Compound; Case; Theory; Remark; Result
the reaction Ru(PhEt)(chd)* + O* → Ru(cyclo[CH2CHCHCHCHCH])(PhEt)* + OH* on Ru(0001); PhEt: ethylbenzene, chd: 1,3-cyclohexadiene; harmonic transition-state theory on RPBE//rev-vdW-DF2; -; "log10 of the site-normalized forward rate constant in s⁻¹ at unit coverages, 200 °C -5.9; log10 of the site-normalized forward rate constant in s⁻¹ at unit coverages, 300 °C -2.6; log10 of the site-normalized forward rate constant in s⁻¹ at unit coverages, 400 °C -0.2; log10 of the site-normalized backward rate constant in s⁻¹ at unit coverages, 300 °C -5.3"
AlF* + H* → Al* + HF* on the Rh(211) surface; -; harmonic transition-state theory on rev-vdW-DF2; this method missed its lab check on barriers; "log10 of the site-normalized forward rate constant in s⁻¹ at unit coverages, 200 °C -7.4; log10 of the site-normalized forward rate constant in s⁻¹ at unit coverages, 300 °C -3.7; log10 of the site-normalized forward rate constant in s⁻¹ at unit coverages, 400 °C -1.2; log10 of the site-normalized backward rate constant in s⁻¹ at unit coverages, 300 °C 12.5"
CH2OH* dissociation into CH2* and OH* on Ir(211); -; harmonic transition-state theory on r2SCAN+rVV10//rev-vdW-DF2; the same calculation in rev-vdW-DF2 missed its lab check on barriers; "log10(kf/s⁻¹) at 200 °C 8.2; log10(kf/s⁻¹) at 300 °C 9.2; log10(kf/s⁻¹) at 400 °C 9.8; log10 of the site-normalized backward rate constant in s⁻¹ at unit coverages, 300 °C 0.0"
the reaction CH3C* → CH3* + C* on Mo(110); -; harmonic transition-state theory on rev-vdW-DF2; this method missed its lab check on barriers; "log10(kf/s⁻¹) at 200 °C -2.1; log10(kf/s⁻¹) at 300 °C 0.4; log10(kf/s⁻¹) at 400 °C 2.2; log10 of the site-normalized backward rate constant in s⁻¹ at unit coverages, 300 °C -0.2"